rock-salt MgO with 4 Sr for Mg in 16 formula units, one quasi-random cell, stress-free, space group Cm, pseudocubic axes a ≤ b ≤ c by LDA (remark: not checked against measurements; includes local shifts around the defects) → average polar displacement of Mg along a 0.005 angstrom, mean polar off-centring of magnesium along the b axis 0.005 angstrom, average Mg polar off-centering along c 0.042 angstrom
β-silicon carbide, substitutional Ge on the C site (GeC) by HSE06 → emission linewidth at 300 K for electron capture by the +1 charge state 0.43 eV
a rearranged form of amorphous Si3N4 with NH2 and NH, after replacing 1.7 NH2 per nm² by Cl, 1.16 nm² cell by r2SCAN+rVV10 (remark: one patch of a glass that a learned potential made) → number of broken back bonds per cell 0.0
gaseous Mo(NtBu)Me2, name: (tert-butylimido)dimethylmolybdenum by ωB97M-V//ωB97X-D3(BJ) → ground-state multiplicity 3